{"formula": "K2GeAs2", "sg": "Ibam", "case": "bands: hse06, direction: fastest, kelvin: 300, field: 70, length: 50, deformation: 0.5", "xc": "ensemble Monte Carlo (on r2SCAN's valleys corrected by HSE06, with an input set by hand)", "remark": "with an input chosen by hand, with couplings borrowed from higher states", "drift velocity of electrons at 70 kV/cm [10⁷ cm/s]": 0.11, "mean energy of electrons at 70 kV/cm [eV]": 0.0415, "mean velocity of electrons over their first 50 nm at 70 kV/cm [10⁷ cm/s]": 0.11, "electron mobility along the field by Monte Carlo [cm²/(V s)]": 16}